Simulation summary

When KH2OBr3 (space group Pc) is calculated with GGA-PBEsol, the unit-cell parameter a is 4.402 angstrom, the length of lattice vector b is 9.193 angstrom and the length of lattice vector c is 8.758 angstrom.
We ran GGA-PBE on a neutral antimony antisite on the germanium site (Sb_{Ge}) in GeBiSbS₄ (space group R3m) (28-atom cell) and found that its theoretical width of the largest electronic gap close to EF is 0.308 eV and its theoretical gap between the highest occupied and lowest unoccupied levels is 0.000 eV.
When a neutral Al vacancy (12-fold site) in AgCuAl3 (space group P3m1) (30-atom cell) is calculated with LDA, the D(E) averaged from about 0.4 eV below to about 0.4 eV above EF is 0.294 states/eV per atom.
We ran r²SCAN on PbCd₂SeTe₂ (space group Cm) and found that its theoretical width of the largest electronic gap close to EF is 1.437 eV and its theoretical gap between the highest occupied and lowest unoccupied levels is 1.437 eV.
When the (100) surface of Co3Ag (space group I4/mmm) (5.5 Å film) is calculated with PW91, the D(E) averaged from about 0.2 eV below to about 0.2 eV above EF is 1.520 states/eV per atom, the spin polarization ratio near the Fermi energy is -78.26 % and the largest atomic spin magnetic moment is 1.910 Bohr magnetons.
When a neutral nitrogen-site vacancy (V_{N}) (site 1 of 4) in Hf₄ZrCN₄ (space group Cm) (30-atom cell, from the pure elements) is calculated with PET-OMat-S (machine-learned potential), the formation energy E_f is 3.42 eV.
We ran PET-OMat-S (machine-learned potential) on the (110) delta′-Ti₂N surface (5.8 Å film) and found that its E_surf is 2.53 J/m2.
When the (001) surface of AgO (silver oxide) (space group P2₁/c) (10.7 Å film) is calculated with r²SCAN, the E_surf is 1.03 J/m2.
We ran r2SCAN+D3(BJ) on Bi substituting for Sn in SnSi5C6 (space group R3) (1 in 4) and found that its largest atomic spin magnetic moment is 0.099 Bohr magnetons.
We ran GGA-PBEsol on the (010) AlBNAs surface (space group Cm) (3.9 Å film) and found that its average distance from each atom to its closest neighbor is 1.669 angstrom, its slab thickness between the outermost nuclei is 2.756 angstrom and its shortest interatomic distance is 1.384 angstrom.
We ran PET-OMat-S (machine-learned potential) on the (101̄0) surface of Ni-Pt compound NiPt (space group R3̄m) (3.9 Å film) and found that its E_surf is 1.94 J/m2.
When the (0001) surface of InGaO₃ (indium gallium oxide) (space group R3̄) (14.0 Å film) is calculated with PBE+D3, the ionization potential is 5.99 eV.
When Si₄C₃Ge (space group Cm) is calculated with GGA-PBE, the unit-cell parameter a is 12.38 angstrom, the length of lattice vector b is 3.223 angstrom, the length of lattice vector c is 5.801 angstrom and the interaxial angle β in the conventional cell is 117.5 °.
We ran WC on the (001) rock-salt InN surface (space group Fm3̄m) (11.6 Å film) (remark: doubtful) and found that its D(E) averaged from about 0.2 eV below to about 0.2 eV above EF is 0.073 states/eV per atom.
When MgZnO₂ (magnesium zinc oxide) (space group P4/mmm) is calculated with WC, the cell volume per atom is 9.6 Å3/atom.
When a neutral fluorine-site vacancy (V_{F}) in Ta₂F (tantalum fluoride) (space group Fmmm) (36-atom cell) is calculated with r2SCAN+rVV10, the D(E) averaged from about 0.4 eV below to about 0.4 eV above EF is 0.657 states/eV per atom.
We ran LDA on a neutral Ge-on-In antisite in a sheet of GeIn2Te4 (28-atom cell) and found that its D(E) averaged from about 0.4 eV below to about 0.4 eV above EF is 0.350 states/eV per atom.
We ran rSCAN on the (110) surface of diamond cubic Si (space group Fd-3m) (9.6 Å film, hydrogen-capped) and found that its theoretical band gap is 1.27 eV. In experiments on bulk Si (adamantine, Fd-3m), the band gap is 1.12 eV (300 K).
We ran AM05 on a chlorine-on-sulfur substitution (Cl_{S}) in MoVS₂Te₂ (space group P6̄m2) (12.5% Cl) and found that its D(E) averaged from about 0.4 eV below to about 0.4 eV above EF is 0.652 states/eV per atom, its spin polarization ratio near the Fermi energy is -12.08 %, its M_tot per cell is 3.751 Bohr magnetons and its largest atomic spin magnetic moment is 0.674 Bohr magnetons.
We ran HSE06@PBE on the (010) SnGeN₂ surface (space group Ima2) (7.8 Å film) and found that its ionization potential is 5.02 eV.
When Ni₆MoSi₆ (nickel molybdenum silicide) (space group P6/mmm) is calculated with LDA, the theoretical band gap is 0.00 eV.
We ran MACE-MPA-0 (machine-learned potential) on the (112̄0) KCaCO₃F surface (space group P6̄m2) (7.6 Å film) and found that its E_surf is 0.49 J/m2.
We ran PET-OMat-S (machine-learned potential) on the Co-Pt-Ni-Al compound Co₂PtNiAl₄ (space group P4/mmm) (remark: without LO-TO splitting) and found that its highest-frequency Γ mode without LO–TO splitting is 356 cm⁻¹.
When BiSbBr₆ (space group R3) is calculated with PBE+D3(BJ) (remark: without LO-TO splitting), the highest-frequency Γ mode without LO–TO splitting is 180 cm⁻¹.
We ran r²SCAN on the (010) monoclinic Li₂ZrO₃ surface (13.6 Å film) (remark: doubtful: it includes the strain energy of another functional's geometry) and found that its E_surf is 2.56 J/m2.
When Co₄SiGe₃ (space group R3) (under -1% of biaxial strain in the (0001) plane ({111} on the underlying cubic axes)) is calculated with LDA, the theoretical gap between the highest occupied and lowest unoccupied levels is 0.000 eV.
We ran GGA-PBE on Ca₆SnPbO₂ (calcium tin lead oxide) (space group Fm3̄m) and found that its cell volume per atom is 22.9 Å3/atom.
When a neutral sodium antisite on the titanium site (Na_{Ti}) (6-fold site) in NaBiTi₂O₆ (sodium bismuth titanium oxide) (space group R3) (30-atom cell) is calculated with PBE0, the theoretical gap between the highest occupied and lowest unoccupied levels is 1.508 eV, the M_tot per cell is 1 Bohr magnetons and the largest atomic spin magnetic moment is 0.332 Bohr magnetons.
When theta-Al₂O₃ is calculated with PBE+D3(BJ) (remark: doubtful: it includes the strain energy of another functional's geometry), the E_form is -3.06 eV per atom. Measurements on Al2O3 (corundum, R-3c) find a formation enthalpy of -1675.7 kJ/mol, or -3.4735 eV/atom (single crystal, 298.15 K, combustion calorimetry).
We ran GGA-PBEsol on an antimony-on-silicon substitution (Sb_{Si}) (site 2 of 2) in Ge₇Si (space group P3m1) (1 in 6) and found that its substitution energy E_sub is 0.65 eV.
When the (110) surface of 3C-SiC (space group F-43m) (9.3 Å film, hydrogen-capped) is calculated with r²SCAN, the ionization potential is 5.29 eV.
We ran r2SCAN+D3(BJ) on TaWS₄ (tantalum tungsten sulfide) (space group P3̄m1) and found that its E_form is -1.10 eV per atom.